PBEsol predicts that trigonal InGaAl2O6(10-10) surface (#164) (slab thickness = 11.0 Å) has an EA of 4.29 eV.

PBEsol gives a neutral vacancy on the selenium sublattice (site 3 of 3) in a sheet of WSSe (27-atom host supercell) (remark: doubtful) an EA of 4.43 eV.

r2SCAN+D4 predicts that the (110) surface of CdO (F-43m) (10.9 Å film) has an EA of 5.19 eV.

PBE0@PBE gives a 2D form of monoclinic As2Se3 (#12) (4L) an EA of 4.04 eV.

PBEsol gives a sheet of PtS2 (P-3m1) (2 layers) an EA of 4.58 eV.

PBE gives trigonal ScCuS2(11-20) surface (#156) (slab thickness = 7.4 Å) an EA of 3.59 eV.

LDA gives trigonal ScAlN2(11-20) surface (#156) (slab thickness = 5.0 Å) an EA of 2.65 eV.

PBEsol gives trigonal In3GaN3As(11-20) surface (#156) (slab thickness = 3.6 Å) an EA of 4.02 eV.

PBE predicts that tetragonal BeZnO2(110) surface (#122) (slab thickness = 6.1 Å) has an EA of 3.57 eV.

HSE06@PBE predicts that a 2D form of trigonal Hf2ZrSe6 (#162) (3L) has an EA of 4.78 eV.

SCAN gives the (001) surface of anatase-type ZrO2 (I41/amd) (5.3 Å film) an EA of 2.04 eV. In the lab, ZrO2 (phase not stated) shows an electron affinity of 2.07 eV.

PW91 predicts that orthorhombic Ta2O5(010) surface (#65) (slab thickness = 6.5 Å) has an EA of 3.65 eV. Experimentally, Ta2O5 (phase not stated) has an electron affinity of 3.2 eV.

TPSS predicts that a 2D form of Si3H (chlorine replacing the outermost hydrogen) has an EA of 4.76 eV.

PBE+D3(BJ) gives orthorhombic InGaN2(100) surface (#31) (slab thickness = 6.8 Å) an EA of 4.66 eV.

PBE+D3(BJ) gives a 2D form of rhombohedral Bi2Te2Se (#166) (3L) an EA of 4.64 eV.

r²SCAN gives a substitutional antimony impurity in a sheet of P (in-plane strain εxx = εyy = +0.8%, 6.25% Sb) (remark: doubtful) an EA of 3.99 eV.

revPBE gives θ-Al2O3(100) surface (slab thickness = 11.6 Å) an EA of 2.43 eV. Experimentally, Al2O3 (phase not stated) has an electron affinity of 1.35 eV.

LDA predicts that orthorhombic Sr2Ca2SiGe(100) surface (#31) (slab thickness = 9.8 Å) has an EA of 2.87 eV.

HSE06@PBE gives rhombohedral MgSiN2(11-20) surface (#160) (slab thickness = 9.2 Å) an EA of 2.74 eV.

PBE predicts that orthorhombic SrCu2O3(100) surface (#59) (slab thickness = 8.0 Å) has an EA of 4.21 eV.

PBEsol predicts that a 2D form of Sb3AsP3I3 (remark: doubtful) has an EA of 4.67 eV.

LDA predicts that a sheet of WMoO6 (Pmc21) (2 layers) (remark: doubtful) has an EA of 8.47 eV.

PBEsol predicts that tetragonal Na2BrCl(110) surface (#123) (slab thickness = 5.8 Å) has an EA of 1.98 eV.

PBEsol predicts that the (11-20) surface of Zn5SSe2Te2 (R3m) (6.1 Å film) has an EA of 3.74 eV.